Simulation summary

According to B2GP-PLYP-D3(BJ)//ωB97X-D3(BJ), the gas-phase ion-pair formation e⁻ + ZnMe(OiPr) → Zn(OiPr)⁻ + CH3⁺ + e⁻ (remark: not checked against measurements) has a thermochemical threshold energy at 0 K of 11.25 eV.

At the r²SCAN+rVV10 level, tetragonal (P42/nmc) ZrO2 (clamped to the polar phase's (111) plane at 0% biaxial strain, in its own lowest orientation) shows a mean Bader charge of Zr of 2.70 e and a mean Bader charge of O of -1.35 e.

At the DD-RSH-CAM level, the Cu_Sc defect in cubic scandium(III) oxide in Ia-3, #206 (site 8a, first coordination shell 6 × O, average site–O distance 2.12 Å) shows a distance from the Cu atom to its nearest neighbour, O (charge +2) of 1.96 Å, a displacement of the Cu atom from the lattice site (charge +2) of 0.15 Å, a distance from the Cu atom to its nearest neighbour, O (charge 0) of 2.02 Å, a displacement of the Cu atom from the lattice site (charge 0) of 0.00 Å, a distance from the Cu atom to its nearest neighbour, O (charge -1) of 2.07 Å and a displacement of the Cu atom from the lattice site (charge -1) of 0.01 Å.

According to rev-vdW-DF2, the CC(O)CHC(CF2)O* fragmentation step giving CHC(CF2)O* + CCO* on an Cu(111) slab (remark: this method missed its lab check; a lower path, on which other bonds change too, may exist) has an activation barrier from the adsorbed reactant of 0.79 eV.